Calculations on monoclinic V-W-Mo compound V3WMo3 (space group P21/m, No. 11) with DFT (r2SCAN) yield an ε_1 at 633 nm of -2.8 and an imaginary permittivity ε″ at 633 nm of 28. With r2SCAN+U, we obtain for monoclinic Zn2NiTeO6 (space group C2/c, No. 15) an effective density of states at the valence band edge at room temperature of 3.1e+20 per cm³, a VB1–VB2 splitting in the spin channel of the VBM of 0.00 eV and a separation of the valence-band edges of the two spin channels of 0.50 eV. With DFT (r2SCAN), we obtain for Y2MgSnC (space group P4/mmm) an imaginary part of the interband dielectric function at 3 eV of 14 and an imaginary part of the interband dielectric function at 5 eV of 7.0. With DFT (r2SCAN), we obtain for orthorhombic RhPTe (space group Pca21, No. 29) a mean Bader atomic volume of rhodium of 16.4 Å^3, a mean Bader atomic volume of phosphorus of 16.7 Å^3 and a mean Bader atomic volume of tellurium of 22.9 Å^3. With DFT (r2SCAN), we obtain for YScCu2As4 (space group P4mm) a volume per atom of 17.8 Å^3/atom. With DFT (r2SCAN), we obtain for monoclinic platinum copper silicide (Pt2CuSi4) (space group Cc, No. 9) a number of 5d electrons per platinum atom in filled states of 8.9, a centroid of the occupied Pt 5d PDOS (E_F = 0) of -4.85 eV, a number of 3d electrons per copper atom in filled states of 9.7, a centroid of the occupied Cu 3d PDOS (E_F = 0) of -3.81 eV, a number of 3p electrons per silicon atom in filled states of 2.7 and a centroid of the occupied Si 3p PDOS (E_F = 0) of -4.08 eV. With DFT (r2SCAN), we obtain for triclinic CsAlSi3O8 (space group P-1, No. 2) an average electron effective mass of 0.48 mₑ. Calculations on orthorhombic V-Al compound VAl (space group Pmma, No. 51) with DFT (r2SCAN) yield a free-carrier plasma frequency of 3.53 eV, a Fermi velocity v_F (rms) of 3.36 ×10⁵ m/s, a product of electrical resistivity ρ and carrier mean free path λ of 14.6 ×10⁻¹⁶ Ω m², a plasma frequency along the direction where it is lowest of 2.50 eV, a Drude plasma energy (maximum over directions) of 4.55 eV and a product of resistivity and electron mean free path along the most favourable axis of 8.88 ×10⁻¹⁶ Ω m². Calculations on K2MgS2 (space group Ibam) with r2SCAN+rVV10 yield a magnitude of C_Q(Mg) of 3.36 MHz, a Mg NQR frequency ν_NQR (highest line) of 0.967 MHz, a main component V_zz of the EFG tensor at S of -1.87 ×10²¹ V/m², an EFG asymmetry (S) of 0.15, a magnitude of C_Q(S) of 3.14 MHz and a S NQR frequency ν_NQR (highest line) of 1.58 MHz. Calculations on Ba6Au3Zn (space group P21/m) with DFT (r2SCAN) yield a main component V_zz of the EFG tensor at Zn of -1.31 ×10²¹ V/m², an EFG asymmetry (Zn) of 0.49, a magnitude of C_Q(Zn) of 3.85 MHz and a Zn NQR frequency ν_NQR (highest line) of 1.11 MHz. Calculations on trigonal calcium yttrium nickel phosphide (CaYNi2P2) (space group P-3m1, No. 164) with DFT (r2SCAN) yield a volume-normalized absorption cross section of a small nanosphere in water (400–700 nm) of 27 μm²/μm³ and a volume-normalized absorption cross section of a small nanosphere in water (700–1350 nm) of 8.2 μm²/μm³. With DFT (r2SCAN), we obtain for monoclinic calcium nickel silicide (Ca3Ni2Si4) (space group C2/m, No. 12) an ε_1 at 633 nm of -0.84 and an imaginary permittivity ε″ at 633 nm of 11. With hybrid DFT (HSE06), we obtain for tetragonal K2TcBrCl5 (space group I4mm, No. 107) a computed smallest direct band-gap energy E_g,dir of 3.10 eV. With DFT (r2SCAN), we obtain for Ni6Si2P (space group P-62m) a main component V_zz of the EFG tensor at Si of 3.10 ×10²¹ V/m², an EFG asymmetry (Si) of 0.00, a main component V_zz of the EFG tensor at P of -1.74 ×10²¹ V/m² and an EFG asymmetry (P) of 0.00. With r2SCAN+U, we obtain for monoclinic sodium manganese fluoride (NaMnF4) (space group P21/c, No. 14) a hole effective mass at 2° from the c axis of 2.1 mₑ, an effective mass of holes in the b direction of 3.7 mₑ and a valence-band hole effective mass at an angle of 2° to the reciprocal axis a* of 29 mₑ. Calculations on tetragonal Mo-Rh-Pd compound MoRhPd (space group I4mm, No. 107) with DFT (r2SCAN) (remark: metallic, and in good metals electrons carry most of the heat) yield a B/G ratio of 2.30, a speed of longitudinal sound waves of 5.68 km s⁻¹, a transverse speed of sound of 2.98 km s⁻¹, an average speed of sound of 3.33 km s⁻¹, a T_Debye of 405 K and a minimum lattice thermal conductivity of 1.1 W/m-K.